DFT results

DD-r²SCANH run on delafossite CuLaO₂, (0001)-plane biaxial strain: -2.4% finished: calculated E_gap = 4.69 eV
hybrid DFT (HSE06) run on tetragonal Al₂TiZr (space group P4/mmm) finished: calculated E_gap = 0.00 eV
DFT (r2SCAN) run on rhombohedral NbO₃Tl (space group R3m) finished: static dielectric constant κ = 28.7
PET-OMat-S (machine-learned potential) run on orthorhombic C₃CrTaTi (space group Imm2) finished: average volume per atom = 10.2 Å³/atom
PET-MAD-S 1.6 (machine-learned potential) run on orthorhombic HfSiZr (space group Ima2) finished: maximum zone-centre vibrational frequency of the computational cell = 321.5 cm-1, mixing enthalpy with respect to I4/mcm Hf₂Si and I4/mcm Zr₂Si = 3.860 meV per atom
DFT (r2SCAN) run on tetragonal CSn₂ (space group I4̄m2) finished: average volume per atom = 22.0 Å³/atom
hybrid DFT (HSE06) run on tetragonal Cu₂LaSc (space group P4/mmm) finished: E_f = -0.18 eV/atom
WC run on chalcopyrite GaLiSe₂ finished: CBM effective mass = 0.23 m₀
hybrid DFT (HSE06) run on orthorhombic Al₃P₂Sb (space group Imm2) finished: calculated E_gap = 1.31 eV
TPSS run on orthorhombic IrO₄Ru (space group Cmmm) finished: density of states N(E) averaged over approximately EF ± 0.2 eV = 0.449 states/eV per atom
hybrid DFT (HSE06) run on rhombohedral F₆SbTl (space group R3̄m) finished: calculated minimum direct band gap = 5.792 eV
PET-MAD-S 1.6 (machine-learned potential) run on orthorhombic AlCuGaZr (space group Pmmm) finished: average volume per atom = 16.0 Å³/atom
PET-OMAD-S (machine-learned potential) run on MgTiN2 (space group R-3m), +2% biaxial strain in the (0001) plane finished: average volume per atom = 10.0 Å³/atom
hybrid DFT (HSE06) run on chalcopyrite As₂CdSn, uniaxially strained by +3% along [110], zero transverse strain finished: calculated E_gap = 0.15 eV; vs experiment: unstrained As2CdSn (chalcopyrite, I-42d): band gap 0.26 eV
DFT (r2SCAN) run on tetragonal Pd₄Se (space group P4̄2₁c), (001)-plane biaxial strain: -1% finished: density of states N(E) averaged over approximately EF ± 0.2 eV = 0.456 states/eV per atom, energy relative to the unstrained structure = 1.361 meV per atom, average of the two in-plane principal stresses (tension taken as positive) = -1.332 GPa
DFT (r2SCAN) run on monoclinic Br₂O₂Sr₂Zn (space group C2/m) finished: average nearest-neighbor distance at the 5-coordinate Br site = 3.269 Å
DFT (r2SCAN) run on cubic BaSnSr (space group F4̄3m) finished: average volume per atom = 46.5 Å³/atom
DFT (PBEsol) run on orthorhombic Nb₃Pd₂Zr₅ (space group Amm2) finished: mean interatomic distance between zirconium and its 14 nearest neighbouring atoms = 3.150 Å
PET-MAD-S 1.6 (machine-learned potential) run on AuCuHgSiS4 (space group I-4) finished: average volume per atom = 20.5 Å³/atom
DFT (r2SCAN) run on orthorhombic CN₂Ta₃ (space group Ima2) finished: E_f = -1.05 eV/atom
DFT (PBEsol) run on Cs2Ge2TeSeS4 (space group P1) finished: bulk modulus K = 10 GPa
DFT (r2SCAN) run on monoclinic Al₃Ba₂InSe₄Te₄ (space group Pm) finished: E_f = -1.23 eV/atom
OFR2 run on tetragonal CuIrW (space group P4/nmm) (remark: doubtful: it includes the strain energy of another functional's geometry) finished: E_f = -0.02 eV/atom
HSE12s run on trigonal Al₂Ga₂N₃P (space group P3m1), (0001)-plane biaxial strain: +1.6% (remark: without LO-TO splitting) finished: top zone-centre optical mode = 771 cm-1